BaRu2Ge2 (Fddd), holes in the valence band by HSE06 + SOC -> peak thermoelectric power factor per relaxation time at 300 K 16 ×10¹⁰ W/(m K² s), peak thermoelectric power factor per relaxation time at 600 K 27 ×10¹⁰ W/(m K² s), peak thermoelectric power factor per relaxation time at 900 K 30 ×10¹⁰ W/(m K² s)
YAg2SbS4 (P2/m), electron transport by r²SCAN + SOC (remark: The undoped crystal's own electrons and holes change the coefficient by 10 μV/K or more up to 10¹⁸ per cm³ at 600 K and up to 10¹⁹ at 900 K, and the second set's often at heavier doping and lower temperature too. Those values hang on the gap, and on giving electrons and holes the same relaxation time. r2SCAN usually makes a gap too narrow. HSE06 gives these bands a gap of 0.79 eV) -> peak thermoelectric power factor per relaxation time at 300 K 14 ×10¹⁰ W/(m K² s), peak thermoelectric power factor per relaxation time at 600 K 45 ×10¹⁰ W/(m K² s), peak thermoelectric power factor per relaxation time at 900 K 78 ×10¹⁰ W/(m K² s)
AgZn2AlTe4 (I-42m), electron transport by r²SCAN + SOC -> peak thermoelectric power factor per relaxation time at 300 K 4.0 ×10¹⁰ W/(m K² s), peak thermoelectric power factor per relaxation time at 600 K 15 ×10¹⁰ W/(m K² s), peak thermoelectric power factor per relaxation time at 900 K 31 ×10¹⁰ W/(m K² s)
ordered HgTe0.5Se0.25S0.25 (I-42m), holes in the valence band by HSE06 + SOC -> peak thermoelectric power factor per relaxation time at 300 K 4.0 ×10¹⁰ W/(m K² s), peak thermoelectric power factor per relaxation time at 600 K 15 ×10¹⁰ W/(m K² s), peak thermoelectric power factor per relaxation time at 900 K 32 ×10¹⁰ W/(m K² s)
magnesium acetylide (MgC2) (P42/mnm), electron transport by HSE06 + SOC -> peak thermoelectric power factor per relaxation time at 300 K 3.5 ×10¹⁰ W/(m K² s), peak thermoelectric power factor per relaxation time at 600 K 9.6 ×10¹⁰ W/(m K² s), peak thermoelectric power factor per relaxation time at 900 K 17 ×10¹⁰ W/(m K² s)
La3Ga5SiO14 (P3), holes by HSE06 + SOC (remark: The holes are so heavy that they may hop rather than move in bands, which the calculation assumes) -> peak thermoelectric power factor per relaxation time at 300 K 11 ×10¹⁰ W/(m K² s), peak thermoelectric power factor per relaxation time at 600 K 13 ×10¹⁰ W/(m K² s), peak thermoelectric power factor per relaxation time at 900 K 12 ×10¹⁰ W/(m K² s)
Al2(PO4)(OH)3 (C2/m), electron transport by r²SCAN + SOC -> peak thermoelectric power factor per relaxation time at 300 K 2.9 ×10¹⁰ W/(m K² s), peak thermoelectric power factor per relaxation time at 600 K 8.2 ×10¹⁰ W/(m K² s), peak thermoelectric power factor per relaxation time at 900 K 15 ×10¹⁰ W/(m K² s)
Ba4HfO6 (R-3c), electrons by r²SCAN + SOC -> peak thermoelectric power factor per relaxation time at 300 K 7.7 ×10¹⁰ W/(m K² s), peak thermoelectric power factor per relaxation time at 600 K 15 ×10¹⁰ W/(m K² s), peak thermoelectric power factor per relaxation time at 900 K 19 ×10¹⁰ W/(m K² s)
Sm2(CN2)3 (C2/m), holes in the valence band by r²SCAN + SOC -> peak thermoelectric power factor per relaxation time at 300 K 10 ×10¹⁰ W/(m K² s), peak thermoelectric power factor per relaxation time at 600 K 20 ×10¹⁰ W/(m K² s), peak thermoelectric power factor per relaxation time at 900 K 25 ×10¹⁰ W/(m K² s)
thallium cadmium chloride (TlCdCl3) (Pnma), holes in the valence band by HSE06 + SOC -> peak thermoelectric power factor per relaxation time at 300 K 8.3 ×10¹⁰ W/(m K² s), peak thermoelectric power factor per relaxation time at 600 K 16 ×10¹⁰ W/(m K² s), peak thermoelectric power factor per relaxation time at 900 K 22 ×10¹⁰ W/(m K² s)
RuSi4P4 (P1), electron transport by r²SCAN + SOC -> maximum PF/τ at 300 K with a Seebeck coefficient of at least 100 μV/K in magnitude 12 ×10¹⁰ W/(m K² s)
Ba3GeS5 (Pnma), electron transport by HSE06 + SOC -> peak thermoelectric power factor per relaxation time at 300 K 8.9 ×10¹⁰ W/(m K² s), peak thermoelectric power factor per relaxation time at 600 K 20 ×10¹⁰ W/(m K² s), peak thermoelectric power factor per relaxation time at 900 K 28 ×10¹⁰ W/(m K² s)